rubidium copper rhodium bromide (Rb<sub>2</sub>CuRhBr<sub>6</sub>) (space group P-3m1); r2SCAN+rVV10; electrons per atom (filled shells, Rb 4p) 6.0; band centre from the valence band top (filled shells, Rb 4p) -10.98 eV; electrons per atom (filled shells, Cu 3d) 9.8; band centre from the valence band top (filled shells, Cu 3d) -0.85 eV; electrons per atom (filled shells, Rh 4d) 7.8; band centre from the valence band top (filled shells, Rh 4d) -2.92 eV
Mn<sub>2</sub>Fe<sub>3</sub>Nb(PO<sub>4</sub>)<sub>6</sub> (space group R3); r2SCAN+U; electrons per atom (filled shells, Mn 3d) 5.1; band centre from the valence band top (filled shells, Mn 3d) -2.07 eV; electrons per atom (filled shells, Fe 3d) 5.6; band centre from the valence band top (filled shells, Fe 3d) -6.05 eV; electrons per atom (filled shells, Nb 4d) 2.5; band centre from the valence band top (filled shells, Nb 4d) -5.43 eV
manganese ruthenium silicide (Mn<sub>2</sub>RuSi) (space group Pmm2); DFT-r2SCAN; electrons per atom (filled shells, Mn 3d) 5.7; band centre from the Fermi level (filled shells, Mn 3d) -2.79 eV; electrons per atom (filled shells, Ru 4d) 7.6; band centre from the Fermi level (filled shells, Ru 4d) -3.11 eV; electrons per atom (filled shells, Si 3p) 3.0; band centre from the Fermi level (filled shells, Si 3p) -4.63 eV
Ba4Ca5 (space group I4/mmm); DFT-r2SCAN; electrons per atom (filled shells, Ba 5p) 6.0; band centre from the Fermi level (filled shells, Ba 5p) -14.57 eV
Rb<sub>3</sub>Cd<sub>2</sub>Cl<sub>2</sub>F<sub>5</sub> (space group I4/mmm); DFT-r2SCAN; electrons per atom (filled shells, F 2p) 5.8; band centre from the valence band top (filled shells, F 2p) -1.95 eV
Ba6Cu3N5 (space group P42mc); DFT-r2SCAN; electrons per atom (filled shells, Ba 5p) 5.9; band centre from the valence band top (filled shells, Ba 5p) -13.15 eV; electrons per atom (filled shells, Cu 3d) 9.5; band centre from the valence band top (filled shells, Cu 3d) -2.87 eV; electrons per atom (filled shells, N 2p) 4.7; band centre from the valence band top (filled shells, N 2p) -1.97 eV
CrAm<sub>6</sub>Si<sub>2</sub>S<sub>14</sub> (space group P3); DFT-r2SCAN; electrons per atom (filled shells, Cr 3d) 4.7; band centre from the Fermi level (filled shells, Cr 3d) -2.41 eV; electrons per atom (filled shells, Am 6d) 1.9; electrons per atom (filled shells, Am 5f) 6.5; band centre from the Fermi level (filled shells, Am 5f) -0.79 eV; electrons per atom (filled shells, Si 3p) 2.1
RuIrTe6 (space group P-1); r2SCAN+rVV10; electrons per atom (filled shells, Ru 4d) 7.5; band centre from the Fermi level (filled shells, Ru 4d) -2.42 eV; electrons per atom (filled shells, Ir 5d) 8.1; band centre from the Fermi level (filled shells, Ir 5d) -3.18 eV; electrons per atom (filled shells, Te 5s) 1.9; band centre from the Fermi level (filled shells, Te 5s) -11.64 eV
intermetallic Sc<sub>2</sub>NiGa (space group Fm-3m); DFT-r2SCAN; electrons per atom (filled shells, Sc 3d) 1.9; band centre from the Fermi level (filled shells, Sc 3d) -1.89 eV; electrons per atom (filled shells, Ni 3d) 8.8; band centre from the Fermi level (filled shells, Ni 3d) -1.98 eV; electrons per atom (filled shells, Ga 4s) 1.3; band centre from the Fermi level (filled shells, Ga 4s) -6.70 eV
Cs2NaBP2 (space group C2/m); r2SCAN+rVV10; electrons per atom (filled shells, Cs 5p) 5.9; band centre from the valence band top (filled shells, Cs 5p) -8.86 eV; electrons per atom (filled shells, B 2p) 2.5; electrons per atom (filled shells, P 3p) 4.2; band centre from the valence band top (filled shells, P 3p) -1.57 eV
intermetallic La<sub>3</sub>AgGa<sub>3</sub> (space group C2/m); DFT-r2SCAN; electrons per atom (filled shells, La 5d) 2.0; band centre from the Fermi level (filled shells, La 5d) -1.69 eV; electrons per atom (filled shells, La 4f) 0.1; band centre from the Fermi level (filled shells, La 4f) -1.11 eV; electrons per atom (filled shells, Ag 4d) 9.7; band centre from the Fermi level (filled shells, Ag 4d) -5.10 eV
AuTeSe<sub>4</sub> (space group C2/m); r2SCAN+rVV10; electrons per atom (filled shells, Se 4p) 4.2; band centre from the Fermi level (filled shells, Se 4p) -3.99 eV